DFT results

WC-type NbN (11-20) surface, film thickness 5.9 Å / PET-OMAD-S (machine-learned potential) / surface energy 2.8 J/m²
rhombohedral NiFe (space group R-3m), V_Fe (q = 0) defect, supercell of 32 atoms / DFT-PBEsol / avg. 1NN radial relaxation around the defect (+ outward, − inward) -0.037 Å / largest displacement magnitude among host-lattice atoms 0.050 Å